trigonal ordered Cd0.625Hg0.375S (space group P3m1) (-1.6% (11-20) biaxial strain) was studied in PBEsol (remark: doubtful: the gap is so narrow that the bands may be inverted), where its hole effective mass (harmonic mean over directions) equals 0.155 m_e.